Computed values

compound; symmetry; case; theory; result
RhLi2H3; Immm; -; DFT-PBEsol; "mass density 4.34 g cm⁻³; electronic density of states at the Fermi level N(EF) 0.14 per eV per atom"
YAgMgS3; P3m1; -; DFT-PBEsol; formation energy per atom -1.38 eV/atom
Bi2GeTe4; P-3m1; -; r2SCAN+rVV10; total magnetic moment per atom 0.00 μB/atom
InKGe2O6; C2/c; -; DFT-r2SCAN; computed band gap 3.26 eV
Rh2Ru4Ta3B6; P1; -; DFT-r2SCAN; "mass density 11.99 g cm⁻³; energy above the convex hull of competing phases 13 meV atom⁻¹; cohesive energy 7.04 eV/atom; electronic density of states at the Fermi level N(EF) 0.44 per eV per atom"
MgKSiP2; C2/m; -; r2SCAN+rVV10; volume 22.6 Å³ per atom
PbSb2O6-type CaSb2O6; P-31m; -; DFT-r2SCAN; electron effective mass m* 0.42 mₑ
ZnAl2SiP4; Pc; -; r2SCAN+rVV10; formation energy per atom -0.54 eV/atom
PtY4Te3; Pm-3m; wavelength: 633, thickness: 10; DFT-PBEsol; "C* value in CIELAB colour space 16; solar absorptivity of a planar surface 53 %; visible light transmittance of a film 10 nm thick 54 %; hyperbolic bandwidth 0.00 eV; ΔR between polarizations at 633 nm 0 points"
Ta2PdS6; C2/m; -; r2SCAN+rVV10; formation energy per atom -0.97 eV/atom
RhLaP; P6_3/mmc; -; DFT-PBE; total magnetic moment per atom 0.00 μB/atom
AlZnPtLi; F-43m; -; linear response in PBEsol; λep 0.36
Mg4Li2S5; P-3m1; -; DFT-r2SCAN; "mass density 2.43 g cm⁻³; energy above the convex hull of competing phases 17 meV atom⁻¹; cohesive energy 3.87 eV/atom"
CdHg6Sb; I4/mmm; -; DFT-r2SCAN; total magnetic moment per atom 0.00 μB/atom
YMg2Tl; P4/mmm; -; DFT-r2SCAN; "mass density 5.79 g cm⁻³; cohesive energy 2.68 eV/atom; electronic density of states at the Fermi level N(EF) 0.474 per eV per atom"
HoPd4Ge3; P4/mmm; -; a learned potential, Reuss's bound at 300 K, on a structure that the potential relaxed and DFT didn't; MLFF Reuss bound on the bulk modulus at T = 300 K 130.2 GPa